Simulation summary

* rhombohedral LiNCO (space group R3m, No. 160): PET-MAD-S 1.6 (machine-learned potential) frequency of the lowest Γ-point optical mode (negative values denote imaginary frequencies) 48.67 cm⁻¹